Simulation summary

tetragonal Pt2 W1 [I4/mmm, tetragonal] was studied in DFT-r2SCAN, where its σ_abs/V for a small spherical nanoparticle in water at λ = 400–700 nm equals 13 μm²/μm³ and its σ_abs/V for a small spherical nanoparticle in water at λ = 700–1350 nm equals 2.8 μm²/μm³.

Within DFT-r2SCAN, cubic Cu1 P1 Pd1 [F4̄3m, cubic] is found to have a σ_abs/V for a small spherical nanoparticle in water at λ = 400–700 nm of 40 μm²/μm³ and a σ_abs/V for a small spherical nanoparticle in water at λ = 700–1350 nm of 1.3 μm²/μm³.

Within DFT-r2SCAN, orthorhombic Mo4 V1 W4 [Fmmm, orthorhombic] is found to have a σ_abs/V for a small spherical nanoparticle in water at λ = 400–700 nm of 10 μm²/μm³ and a σ_abs/V for a small spherical nanoparticle in water at λ = 700–1350 nm of 4.3 μm²/μm³.

Within DFT-r2SCAN, tetragonal Ir5 Ti1 Y4 [P4/mmm, tetragonal] is found to have a σ_abs/V for a small spherical nanoparticle in water at λ = 400–700 nm of 18 μm²/μm³ and a σ_abs/V for a small spherical nanoparticle in water at λ = 700–1350 nm of 4.6 μm²/μm³.

Sc2In3Ga3 [Pmmm] was studied in DFT-r2SCAN, where its σ_abs/V for a small spherical nanoparticle in water at λ = 400–700 nm equals 12 μm²/μm³ and its σ_abs/V for a small spherical nanoparticle in water at λ = 700–1350 nm equals 3.5 μm²/μm³.

Within DFT-r2SCAN, monoclinic Au1 Ga2 Zr2 [C2/m, monoclinic] is found to have a σ_abs/V for a small spherical nanoparticle in water at λ = 400–700 nm of 15 μm²/μm³ and a σ_abs/V for a small spherical nanoparticle in water at λ = 700–1350 nm of 5.7 μm²/μm³.

orthorhombic Al7 Ni5 Y1 [Imm2, orthorhombic] was studied in DFT-r2SCAN, where its σ_abs/V for a small spherical nanoparticle in water at λ = 400–700 nm equals 15 μm²/μm³ and its σ_abs/V for a small spherical nanoparticle in water at λ = 700–1350 nm equals 5.2 μm²/μm³.

Within DFT-r2SCAN, tetragonal Re4 Si2 Sm1 [P4₂/mnm, tetragonal] is found to have a σ_abs/V for a small spherical nanoparticle in water at λ = 400–700 nm of 8.2 μm²/μm³ and a σ_abs/V for a small spherical nanoparticle in water at λ = 700–1350 nm of 4.7 μm²/μm³.

Within DFT-r2SCAN, Ti5Ta2Nb [Fmm2] is found to have a σ_abs/V for a small spherical nanoparticle in water at λ = 400–700 nm of 13 μm²/μm³ and a σ_abs/V for a small spherical nanoparticle in water at λ = 700–1350 nm of 4.9 μm²/μm³.

Within DFT-r2SCAN, Ta2NiRh [P4mm] is found to have a σ_abs/V for a small spherical nanoparticle in water at λ = 400–700 nm of 10 μm²/μm³ and a σ_abs/V for a small spherical nanoparticle in water at λ = 700–1350 nm of 4.2 μm²/μm³.

Ca3Pt3Zn [Cmcm] was studied in DFT-r2SCAN, where its σ_abs/V for a small spherical nanoparticle in water at λ = 400–700 nm equals 25 μm²/μm³ and its σ_abs/V for a small spherical nanoparticle in water at λ = 700–1350 nm equals 7.3 μm²/μm³.

Within DFT-r2SCAN, cubic Ag2 Pd1 Sn1 [F4̄3m, cubic] is found to have a σ_abs/V for a small spherical nanoparticle in water at λ = 400–700 nm of 27 μm²/μm³ and a σ_abs/V for a small spherical nanoparticle in water at λ = 700–1350 nm of 2.1 μm²/μm³.